Crystal  System  Functional  Perpendicular kinetic energy E⊥ of SiO at 6.86 fs [eV]  Perpendicular kinetic energy E⊥ of SiO at 14.94 fs [eV]  Perpendicular kinetic energy E⊥ of SiO at 23.72 fs [eV]  Perpendicular kinetic energy E⊥ of SiO at 34.13 fs [eV]  Perpendicular kinetic energy E⊥ of SiO at 46.13 fs [eV]  Perpendicular kinetic energy E⊥ of SiO at 56.53 fs [eV]
Si0.5Ge0.5(100) (2×1), H-capped on every dimer atom, with 3.3 nm⁻² of extra O added  recoil ejection of SiO from the surface, 14.81 eV outward normal kick, whole SiO moiety with shared ligands, anchored by 3 Si-Ge and 1 O-Si bonds, Si 3.54 Å below the highest atom, 1.22 nm² cell, 0 K, 1 trajectory  r2SCAN molecular dynamics  11.50  7.72  5.92  4.94  4.30  4.13